Computed values

## Cu2CrS4 (I-42m, no. 121), atomically thin sheet, 1 monolayer
HSE06 results
computed smallest direct gap: 1.650 eV